1. amorphous In-Ga oxide (In:Ga = 1:5), Ga atom (neighbours O at 1.80, 1.85 and 1.86 Å; H at 1.68 Å; nearest metal Ga at 3.08 Å; 1.68 Å from the defect) at an O vacancy holding two H (charge 0; as two H on metals; the missing O was bonded to 3 Ga; nearest metals Ga at 1.9 Å, Ga at 2.0 Å, Ga at 2.1 Å, Ga at 3.7 Å and Ga at 3.9 Å): r²SCAN ΔSCF (remark: not checked against measurements; a learned potential made the glass) ΔBE(Ga 2p) relative to the Ga mean in the defect-free film 0.27 eV
2. amorphous Ga-Zn oxide (Ga:Zn = 5:1), Ga atom (neighbours O at 1.87, 1.93, 1.98 and 2.10 Å; H at 1.54 Å; nearest metal Ga at 2.89 Å; 1.54 Å from the defect) at an O vacancy holding one H (charge -1; as H on metal; the missing O was bonded to 3 Ga; nearest metals Ga at 1.6 Å, Ga at 1.7 Å, Ga at 2.2 Å, Ga at 3.2 Å and Ga at 3.3 Å): r²SCAN ΔSCF (remark: not checked against measurements; a learned potential made the glass; metals trap two of the electrons; without the cell's charged background, about 0.2 eV higher per unit of positive charge) ΔBE(Ga 2p) relative to the Ga mean in the defect-free film -0.17 eV